r2SCANh gives YHfTaO$_6$ [P312, #149] a magnetic moment per atom of 0.00 μ_B/atom.
HSE06+D3 gives Cd2SnSiAs4 [I-4] a magnetic moment per atom of 0.00 μ_B/atom.
r2SCAN meta-GGA predicts that BeB2O4 [Pc] has a magnetic moment per atom of 0.00 μ_B/atom.
r2SCAN meta-GGA predicts that NiGaGe [F-43m] has a magnetic moment per atom of 0.00 μ_B/atom.
r2SCAN meta-GGA predicts that manganese ditelluride [P-3m1, #164] has a magnetic moment per atom of 1.04 μ_B/atom.
r2SCAN+rVV10 predicts that LiCuB$_3$N$_3$I$_2$ [P2, #3] has a magnetic moment per atom of 0.00 μ_B/atom.
GGA-PBEsol predicts that Li$_4$PbBi$_3$ [I4/mmm, #139] has a magnetic moment per atom of 0.00 μ_B/atom.
r2SCAN meta-GGA gives YSb$_3$Se$_6$ [P2$_1$/m, #11] a magnetic moment per atom of 0.00 μ_B/atom.